gas-phase conversion of Pt(CH3)I(CO)2 to PtI2(CO)2 via protonolysis by HI with release of CH4 by transition-state theory with Eckart tunneling on PW6B95-D3(BJ)//ωB97X-D3(BJ) (remark: the same calculation in ωB97M-V missed its lab check on rates) => log10 of the rate constant in cm³ molecule⁻¹ s⁻¹ (100 °C, high-pressure limit) -25.7, log10 of the rate constant in cm³ molecule⁻¹ s⁻¹ (200 °C, high-pressure limit) -23.2, log10 of the rate constant in cm³ molecule⁻¹ s⁻¹ (300 °C, high-pressure limit) -21.5, log10 of the rate constant in cm³ molecule⁻¹ s⁻¹ (400 °C, high-pressure limit) -20.3
Mo2C (Pbcn), nitrogen trapped by the molybdenum vacancy by r2SCAN+rVV10 on rescaled r2SCAN geometries (remark: not checked against measurements; the lowest interstitial has a host atom off its site, which may take a high barrier to reach; in the undisturbed crystal it would dissolve less, bind to vacancies more strongly and perhaps move faster) => log10 of the vacancies per host atom needed to trap half of the N (100 °C) -13.8, log10 of the vacancies per host atom needed to trap half of the N (400 °C) -7.7, log10 of the vacancies per host atom needed to trap half of the N (800 °C) -4.8
V_O with 2 added F near the m-HfO2(001)/a-SiO2 interface, 0.6 angstroms inside the SiO2 (amorphous) from interface 1 by HSE (remark: one site in one model) => net spin moment (charge state -2) 0.00 μB
gas-phase dissociative ionization e⁻ + Al(NMe2) → Al + NMe2⁺ (rearranged) + 2 e⁻ by B2GP-PLYP-D3(BJ)//ωB97X-D3(BJ) (remark: not checked against measurements) => thermochemical threshold energy at 0 K 9.51 eV